Simulation summary

[r²SCAN+rVV10] amorphous Al3O3N network, one H2 molecule, saddle-point configuration at one model cell's migration bottleneck, inside a ring containing 5 Al, 2 N and 3 O, centre 1.67 Å from the nearest atom of the guest-free glass, minimum guest–host distance 1.71 Å (H–O) (remark: a learned potential made the glass; bonds of the glass change; for the intact gas, which may also react with the glass): molecular Bader charge = -0.07 e, molecular bond length d = 0.748 angstrom, largest single-atom displacement of the glass network = 0.42 angstrom, energy cost of deforming the glass = 0.71 eV
[r2SCAN meta-GGA] a-InGaZnO (In:Ga:Zn = 2:3:1), O atom (bonded to 2 In and 2 Ga; 3.30 Å from the defect) at interstitial H (charge -1; as a hydroxyl; nearest metals Ga at 2.5 Å, In at 2.5 Å, Ga at 2.6 Å, Ga at 3.0 Å and Ga at 3.0 Å) (remark: such values missed their lab check; a learned potential made the glass; it may ionize in a larger cell; metals trap two of the electrons, and in HSE06 such forms are almost never as stable as charge +1): ¹⁷O quadrupole coupling C_Q (eQV_zz/h) = 3.77 MHz, quadrupolar asymmetry parameter ηQ = 0.75
[r²SCAN-D4//ωB97X-D3(BJ)] the gas-phase ligand exchange Pt(CH3)2(cod) + AlCl3 → Pt(CH3)(cod)Cl + Al(CH3)Cl2, cod: 1,5-cyclooctadiene (remark: not checked against measurements): enthalpy of reaction at 298 K = 16.4 kJ mol⁻¹
[r²SCAN+rVV10] ZnEt2 adsorbed on aminated monoclinic HfO2(001), with 3.8 bridging NH2 and 3.8 bridging OH per nm², molecular adsorption, coverage 0.95 nm⁻² (remark: the surface is metastable, as it has a lower form): net Bader charge of the adsorbate = -0.04 e, vacuum level shift upon adsorption = 0.38 eV
[r²SCAN molecular dynamics] graphite cut parallel to the (0001) plane, one impact of a neutral 14 eV Ar atom, target at 0 K, bombarded at 45° to the normal, line of incidence 2.00 and 1.01 Å from two C atoms in the top surface plane, depth zero at the highest host atom, negative on the vacuum side (remark: one trajectory, not a mean): ΔPE at 45.6 fs = 4.45 eV, ΔPE at 57.7 fs = 4.73 eV, ΔPE at 69.6 fs = 4.54 eV, ΔPE at 81.5 fs = 3.93 eV, ΔPE at 93.2 fs = 4.03 eV, ΔPE at 105 fs = 4.09 eV
[PBE0-D3(BJ)//ωB97X-D3(BJ)] the gas-phase dissociative electron attachment e⁻ + MoF2 → MoF + F⁻ (remark: not checked against measurements): thermochemical reaction threshold ΔE(0 K) = 1.90 eV
[LAK on r²SCAN geometries] a-InGaZnO (In:Ga:Zn = 1:4:1), O vacancy (charge +1; the missing O was bonded to 3 Ga; nearest metals Ga at 1.8 Å, Ga at 2.4 Å, Ga at 2.8 Å, Ga at 2.9 Å and Ga at 3.1 Å) (remark: not checked against measurements; a learned potential made the glass; this form is never the stable one in HSE06): square root of the second central moment of the full EPR spectrum due to In, Ga and H hyperfine interactions = 127.6 mT, rms width of the whole ESR spectrum from In, Ga and H hyperfine coupling with the dominant nucleus omitted = 7.5 mT, spin participation ratio (as a fraction of a cell of about 170 atoms) = 0.024
[r2SCAN meta-GGA] reduced-density amorphous InGaZnO4 (ρ = 5.53 g cm⁻³), Ga atom (bonded to 4 O; 3.25 Å from the defect) at interstitial H (charge +1; as a hydroxyl; nearest metals Zn at 2.6 Å, In at 2.7 Å, In at 2.8 Å, Ga at 3.2 Å and Ga at 3.2 Å) (remark: such values missed their lab check; a learned potential made the glass; includes a lasting rearrangement of the glass; the sign means little, as η is near 1): ⁷¹Ga QCC (C_Q) = -14.0 MHz, quadrupolar asymmetry parameter ηQ = 0.96
[optB88-vdW//rev-vdW-DF2] W(CH3)* dissociation to W* + CH3* over the Si-terminated tetragonal WSi2(112) slab (remark: the same calculation in rev-vdW-DF2 missed its lab check; the saddle has no imaginary mode on a rigid slab; an earlier saddle may be higher): Ea from the adsorbed reactant = 0.36 eV
[ωB97M-V//ωB97X-D3(BJ)] formation of C3H5⁻ (allyl anion) and neutral Ag by DEA to gaseous Ag(allyl) (remark: not checked against measurements): thermochemical reaction threshold ΔE(0 K) = 0.77 eV
[transition-state theory on rev-vdW-DF2//r²SCAN+rVV10] bare Cu(111), reaction [C6H5S]* + Hf(NMe2)4 → NMe2* + [C6H5S]Hf(NMe2)3 (Hf(NMe2)4 = tetrakis(dimethylamido)hafnium) at a full inhibitor layer of benzenethiol (bound by PhSH → C6H5S* + ½ H2; 5.4 per nm²), less one molecule per cell,, 1.48 nm² cell, gas at 10 Pa (remark: not checked against measurements; a higher saddle may lie on the way; an inhibitor lifts off the surface, over an unknown barrier; from a constrained structure, not a true saddle; with estimated vibrations): Arrhenius Ea of the reaction from the adsorbed state at 250 °C = 2.26 eV, log k (base 10, k in s⁻¹) for the surface reaction from the adsorbed state at 250 °C = -11.8, log kb (base 10, backward reaction, s⁻¹) at 250 °C = 5.9, log10 of the reactive sticking probability at 250 °C = -26.5
[r2SCAN meta-GGA] Co_Al at the (211) twin boundary in θ-CuAl2, solute at the Al site with the most free volume, 1 atom per 0.74 nm² (remark: not checked against measurements): segregation energy relative to a substitutional site in bulk CuAl2 (negative = favorable segregation) = -0.30 eV
[r2SCAN meta-GGA] Ag_W substitutional defect in amorphous WSi2, averaged over the different sites (remark: not checked against measurements; a learned potential made the glass; other atoms move most in some hops; some hops end in hardly any well; sites were chosen for an easy hop of the host's atom): barrier to jump into a neighbouring W vacancy = 0.74 eV
[DFT (PBEsol)] a 3-atom Cu cluster on monolayer MoTe2, lowest form found, unreacted with the surface (remark: the same calculation in r2SCAN+rVV10 missed its lab check): energy gain per atom on clustering of isolated adatoms (positive if clustering is favorable) = 0.52 eV, ΔE for detaching one adatom to infinite separation on the surface = 0.87 eV, formation energy per atom relative to the bulk metal = 1.81 eV, binding energy per atom relative to free atoms (positive = bound) = 2.27 eV
[HSE06 on r²SCAN geometries] a-InGaZnO (In:Ga:Zn = 1:2:1), O atom (bonded to 2 In, 1 Ga and 1 Zn; 2.84 Å from the defect) at an O vacancy holding one H (charge +1; as H on metal; the missing O was bonded to 3 Ga; nearest metals Ga at 1.7 Å, Ga at 2.7 Å, Zn at 3.2 Å, Ga at 3.3 Å and Zn at 3.5 Å) (remark: such values missed their lab check; a learned potential made the glass; the sign means little, as η is near 1): ¹⁷O quadrupole coupling C_Q (eQV_zz/h) = 2.67 MHz
[r2SCAN meta-GGA] near-interface O vacancy in SiO2/Si3N4, site in the amorphous SiO2 film, 0.4 Å off interface 1, CN = 2 (Si) (remark: one site in one model; not converged with the cell's size; the same calculation in HSE06 missed its lab check): effective correlation energy U_eff at charge state +1 = -0.50 eV
[detailed balance with unit sticking on rev-vdW-DF2] PH3 adsorbed on Co(0001) (remark: this method missed its lab check on binding energies; some starts fell apart, so it may be short-lived): log10(kd/s⁻¹) for desorption at 200 °C = 2.1, log10(kd/s⁻¹) for desorption at 300 °C = 4.3, log10(kd/s⁻¹) for desorption at 400 °C = 5.9
[HSE06 ΔSCF] atomistic model 2 of the all-amorphous SiO2-on-InGaZnO4 stack, O atom (bonded to 2 Si at 1.60 Å with an angle of 166°; 1.3 Å into the amorphous SiO2 from the interface) in a stack (remark: atoms' shifts narrowly missed their lab check; one small model of the interface; includes this model's interface dipole): O 1s binding energy shift relative to the average inside the amorphous InGaZnO4 = 1.91 eV
[LAK on r²SCAN geometries] indium gallium oxide (amorphous, 1 In per 1 Ga), metal atom (of those within 4 Å) whose 1s level changes most at interstitial H (charge +1) (remark: such values missed their lab check, which had only other elements; a learned potential made the glass; some sites include a lasting rearrangement of the glass): mean magnitude of the ¹¹⁵In quadrupolar coupling constant C_Q over 10 sites where that atom is In = 255 MHz, ¹¹⁵In nuclear quadrupole coupling constant C_Q (absolute value, minimum over 10 indium sites) = 153 MHz, ¹¹⁵In C_Q magnitude (max. of 10 In sites) = 338 MHz, spread (1 s.d.) in the absolute value of the nuclear quadrupole coupling constant C_Q of ¹¹⁵In among 10 sites where the atom is indium = 57 MHz
[ωB97M-V//ωB97X-D3(BJ)] gas-phase dissociation SiMe(OEt)2⁻ → Si(OEt)2⁻ + CH3 (remark: not checked against measurements): dissociation energy (T = 0 K) = 3.16 eV
[r²SCAN+rVV10] hydroxylated monoclinic-phase ZrO2 (001), bridging OH site density 7.5 per nm², reaction O-H* + Ti(OiPr)4 → O-Ti(OiPr)3* + iPrOH (first ligand exchange), A = 1.07 nm² per surface cell (remark: this method missed its lab check on barriers): overall energy barrier including desorption (largest rise from any state to a later one) = 1.41 eV
[LC-ωPBE-D3(BJ)/SMD//B3LYP-D4] the aqueous cleavage of the Si-As bond of Si(OH)3-AsH2 (a cluster model of arsenic-doped silicon) by HF2⁻, 3 further explicit waters, etchant at 1 mol/L, associative path (remark: this method missed its lab check): Gibbs energy change ΔG for forming the prereaction complex from the separated reactants at 25 °C = 14.1 kJ mol⁻¹, G(TS1) − G(separated reactants) for Si–F formation at 25 °C = 62.6 kJ mol⁻¹, Gibbs free energy at 25 °C of adduct intermediate Int1 referenced to the infinitely separated reactants = 38.0 kJ mol⁻¹, ΔG(separated reactants → Int2) at 25 °C, with the bond cleaved and a new substituent on the central atom = 25.1 kJ mol⁻¹, relative Gibbs energy of the post-reaction complex (25 °C, separated reactants as zero) = -73.2 kJ mol⁻¹
[rev-vdW-DF2] the reaction CH3C(CH2)O* → CH3CO* + CH2* on Mo(110) (remark: this method missed its lab check): Ea from the adsorbed reactant = 0.69 eV
[ωB97M-V//ωB97X-D3(BJ)] gas-phase dissociation GeF4(NMe3)⁻ → GeF4⁻ + NMe3 (remark: not checked against measurements): dissociation energy (T = 0 K) = 0.24 eV
[LAK + Boltzmann transport with a constant relaxation time] β-Mn-type Mo3Al2C, structure optimized with r2SCAN (remark: the same calculation in r2SCAN missed its lab check on Hall coefficients for a constant mean free path): initial slope dρ_H/dB of the ordinary Hall resistivity at 295 K (negative if electron-like) = 12.6 ×10⁻¹⁰ m³/C
[r²SCAN+rVV10] a free-standing (111) film of 2 cation layers cut from polar orthorhombic (Pca21) Hf0.5Zr0.5O2, polar axis c, Hf and Zr in alternate planes, with 4 × (O replaced by 2 F) on each face per 45 Å² cell (remark: not checked against measurements; it may have no barrier to the lower form; only metastable): ⟨dM–O⟩ for μ_3-O at the positive polar surface = 2.14 angstrom, average Bader charge of 3-fold coordinated O on the positive polar surface = -1.29 e, ⟨dM–O⟩ for μ_4-O at the positive polar surface = 2.22 angstrom, average Bader charge of 4-fold coordinated O on the positive polar surface = -1.33 e
[r²SCAN+rVV10] w-AlN(0001) capacitor with NiO2-terminated LaNiO3(001) electrodes under short-circuit boundary conditions, 8 cation planes thick, cubic perovskite LaNiO3 strained to fit the film, single domain (remark: not checked against measurements; an electrode reconstructed; an interface reacted): out-of-plane polarization at the film center normalized to the bulk value = 100 %
[HSE06 hybrid DFT] O vacancy close to the o-Hf0.5Zr0.5O2(100)/a-SiO2 heterointerface, site in the amorphous SiO2 film, 2.1 Å off interface 2, CN = 2 (Si) (remark: one site in one model; this method missed its lab check): 29Si isotropic hyperfine interaction at the main spin-bearing atom, charge state +1 = -216.6 MHz
[harmonic transition-state theory on RPBE//rev-vdW-DF2] the reaction Ti(N(CH3)2)3(Cp)* + H* → Ti(N(CH3)2)3* + CpH* on Si-terminated C54-TiSi2(111) (remark: the saddle is only one stage's, and another may be higher; DFT didn't follow the whole path): log10 of the forward rate constant in s⁻¹ at 200 °C, per site at unit coverages = -5.3, log10 of the forward rate constant in s⁻¹ at 300 °C, per site at unit coverages = -1.8, log10 of the forward rate constant in s⁻¹ at 400 °C, per site at unit coverages = 0.7, 300 °C reverse rate constant per site at unit coverages, log10(k/s⁻¹) = 0.8
[r2SCAN meta-GGA] F_O in amorphous In-Ga-Zn-O (In:Ga:Zn = 2:1:1), fluorine incorporated as fluoride, bridging two indium atoms at 2.14 and 2.25 Å, defect charge +1 (remark: a learned potential made the glass): highest harmonic LVM wavenumber of the defect in a rigid host = 351 cm⁻¹, q_Bader of that F = -0.79 e
[ωB97M-V//ωB97X-D3(BJ)] gas-phase DEA reaction RuCl4 + e⁻ → RuCl3 + Cl⁻ (remark: not checked against measurements; a ground state's spin is unsure): thermochemical reaction threshold ΔE(0 K) = -1.19 eV
[r²SCAN-D4//ωB97X-D3(BJ)] gas-phase dissociative electron attachment e⁻ + InMe(CF3) → In(CF3) + CH3⁻ (remark: not checked against measurements): thermochemical reaction threshold ΔE(0 K) = 1.09 eV